Computed values

B3LYP predicts that tetragonal B2NP (#115) has a calculated smallest direct gap of 2.179 eV.